First-principles data

| crystal | symmetry | system | functional | result |
|---|---|---|---|---|
| ScAgTe2O8 | Cmmm | (010) surface, 10.7 Å film | HSE03 | calculated smallest direct gap 0.886 eV |
| kotulskite (palladium monotelluride) | P6_3/mmc, No. 194 | I dopant on a Te site, 1 out of 16 | HSE | substitution energy 0.69 eV |